Calculated properties

Calculations on an O atom (bonded to 2 In and 1 Ga; 2.37 Å from the defect) at interstitial H (charge +1; as a hydroxyl; nearest metals Ga at 2.4 Å, Zn at 2.6 Å, Ga at 3.2 Å, In at 3.2 Å and Ga at 3.4 Å) in amorphous InGaZnO4 of low density (4.75 g/cm³) with HSE06 on r2SCAN geometries (remark: such values missed their lab check; a learned potential made the glass; includes a lasting rearrangement of the glass; the sign means little, as η is near 1) yield a ¹⁷O quadrupolar coupling constant C_Q of 4.32 MHz.